DFT results

According to HSE06 on r²SCAN geometries, an In atom (bonded to 5 O; 3.82 Å from the defect) at interstitial H (charge -1; as a hydroxyl; nearest metals Zn at 2.2 Å, Ga at 2.4 Å, Ga at 2.6 Å, In at 2.7 Å and Ga at 3.1 Å) in non-crystalline InGaZnO4 (remark: such values missed their lab check, which had only other elements; a learned potential made the glass; the structure isn't a minimum in HSE06; metals trap two of the electrons, and in HSE06 such forms are almost never as stable as charge +1; includes a lasting rearrangement of the glass) has a nuclear quadrupole interaction constant C_Q(¹¹⁵In) of -64 MHz.